Simulation summary

r²SCAN run on Sn4Ni5Sr2 (No. 12) finished: lightness in the CIE L*a*b* color space = 74, CIELAB a* = 3, b* coordinate in CIELAB colour space = 10, CIELAB chroma C* = 11
r2SCAN+rVV10 run on AgCd2AlTe4 (I-42m) finished: m_e* (∥ ab) = 0.13 m_0, effective mass of electrons along the crystallographic c axis = 0.13 m_0
r2SCAN+rVV10 shifted to the HSE06 gap run on PdRaCl5 (No. 71) finished: refractive index in the long-wavelength limit = 3.41, high-frequency dielectric constant = 11.6, long-wavelength birefringence = 3.073, birefringence at 589 nm = 1.676, threshold energy for direct absorption of 1 per micrometer = 1.59 eV, calculated offset of the absorption onset above the band gap = 0.17 eV
r²SCAN run on Fe2Pd9Au (P4/mmm) finished: zz component of the Fe electric-field-gradient tensor in its principal axis system = -0.61 ×10²¹ V/m², asymmetry parameter of the electric field gradient at Fe = 0.00
r²SCAN run on Cr2ZnSe2S2 (No. 216) finished: number of electrons in occupied 3d states per Zn atom = 10, zinc 3d band centre (filled states only, valence band top at zero) = -6.84 eV, number of electrons in occupied 3d states per Cr atom = 4.7, chromium 3d band centre (filled states only, valence band top at zero) = -2.12 eV, number of electrons in occupied 4p states per Se atom = 4.7, selenium 4p band centre (filled states only, valence band top at zero) = -2.77 eV
HSE run on PtH2Cl6 (No. 15) finished: calculated band gap = 2.9 eV
r²SCAN run on Fe2CuSe4 (No. 227) finished: calculated band gap = 0.0 eV
r²SCAN run on ordered Ti2Ge0.5Si0.5N (No. 187) (remark: metallic, and in good metals electrons carry most of the heat) finished: bulk-to-shear modulus ratio = 1.71, longitudinal elastic wave velocity (v_l) = 7.88 km s⁻¹, transverse sound velocity = 4.51 km s⁻¹, mean acoustic wave velocity = 5.01 km s⁻¹, Debye temp. = 644 K, theoretical minimum κ_L = 1.7 W m⁻¹ K⁻¹